Simulation summary

AlN (aluminum nitride) (P6<sub>3</sub>mc), primary Al recoil, wurtzite structure, bonded to 4 N, 192-atom cell at 0 K, kicked along [-0.51 0.89 -0.38 -1], 42° from pointing at a bonded neighbour, on a line that passes 0.5 Å from the N atom 4.3 Å ahead, one trajectory after a recoil of 51.4 eV
functional: r²SCAN molecular dynamics
number of surviving Al vacancies: 1
number of surviving N vacancies: 0.00
total number of atoms left in interstitial, off-lattice or antisite positions: 1
number of same-species replacements: 1
final PKA displacement: 4.4 Å